zinc-blende AlAs (space group F-43m), -0.75% uniaxial strain along [111]; RPBE; directionally averaged hole effective mass (harmonic mean): 0.244 m_e
LaScNb2O8 (space group I-4); mBJ; directionally averaged hole effective mass (harmonic mean): 2.019 m_e